First-principles data

According to r2SCAN+rVV10, the band of the rock of CH3 bonded to N (mixed with the skeletal bend at N bonded to two C and two Ru; Hf-N stretch of N bonded to two C and Hf; the 4th highest in wavenumber of 4 such; 2 modes per cell) at the reacting site after the step Hf(NMe2)4 → Hf(NMe2)3* + NMe2* on pristine Ru(0001) slab (supercell cross-section 1.0 nm²) (remark: the product may have lower forms) has a fraction of the band's vibrational character from the assigned motion of 29 %.
At the r2SCAN ΔSCF level, an In atom (neighbours O at 2.01, 2.03, 2.05 and 2.14 Å; nearest metal Zn at 2.86 Å; 2.47 Å from the defect) at an O vacancy (charge +2; the missing O was bonded to 1 In, 1 Ga and 2 Zn; nearest metals Zn at 2.1 Å, Zn at 2.3 Å, In at 2.5 Å, Zn at 3.0 Å and Ga at 3.1 Å) in melt-quenched amorphous InGaZnO4 (quench rate 3 K/ps) (remark: not checked against measurements; a learned potential made the glass; includes a lasting rearrangement of the glass; without the cell's charged background, about 0.2 eV higher per unit of positive charge) shows a XPS chemical shift ΔEb of the In 3d level relative to its mean in the defect-free film of 0.35 eV.
According to RPBE on r2SCAN+rVV10 geometries, a shorted capacitor of wurtzite Al0.67Sc0.33N (0001) between Al(111) electrodes (8 cation planes thick, ordered alloy with zigzag chains of the rarer cation, fcc Al strained to fit the film, abrupt single-domain model, with 1/3 F added for each outermost cation at its top interface) (remark: not checked against measurements; an electrode reconstructed) has an interface-averaged electron Schottky barrier in the up-polarized state minus that in the down-polarized state of -0.58 eV and an up-polarity energy with respect to down polarity of -0.06 J/m^2.
At the transition-state theory on rev-vdW-DF2//r2SCAN+rVV10 level, the reaction O-Zr(C5H5)(NMe2)2* + O3 → O-Zr(C5H5)(NMe2)(NMeCH2-OOOH)* (oxidant's insertion; following O-H* + ZrCp(NMe2)3 → O-Zr(C5H5)(NMe2)2* + HNMe2; the grafted Zr is bonded to one O of the surface) on α-cristobalite SiO2(101) with 4.9 single silanols per nm² (1.63 nm² cell) (remark: not checked against measurements; a lower path may exist; an electron probably moves on adsorption; one determinant describes ozone poorly; the surface has already gained unpaired spins) shows a log10 k (s⁻¹) for barrier crossing from the adsorbed state, 100 °C of 8.1, a log10 k (s⁻¹) for barrier crossing from the adsorbed state, 200 °C of 8.9, a log10 k (s⁻¹) for barrier crossing from the adsorbed state, 300 °C of 9.5 and a log10 k (s⁻¹) for barrier crossing from the adsorbed state, 400 °C of 9.9.